Calculated properties

Crystal	System	Method	Remark	Result
amorphous SiO2 bearing 4.1 OH groups per square nanometer	Si atom (in C6H15O3Si; bonded to 3 O, and to O of the surface) of the adsorbed product of the step O-H* + Si(OEt)4 → O-Si(OEt)3* + EtOH, surface coverage 0.69 nm⁻²	PBEsol ΔSCF on r2SCAN+rVV10 geometries	not checked against measurements; one small patch, and a learned potential made the glass; the surface is metastable, as it has a lower form; the product may have lower forms	core-level Si 2p3/2 binding-energy shift (relative to Si bonded to 4 O in gaseous Si(OEt)4) 0.50 eV
uncovered (0001) face of ruthenium	Si atom (bonded to 2 N and 2 C) of intact adsorbed SiMe2(NMe2)2, surface coverage 0.99 nm⁻²	PBEsol ΔSCF on r2SCAN+rVV10 geometries	not checked against measurements; the hole is probably overscreened in this small cell	core-level Si 2p3/2 binding-energy shift (relative to Si bonded to 2 N and 2 C in gaseous SiMe2(NMe2)2, after adding the adsorbate-free surface's work function) 1.05 eV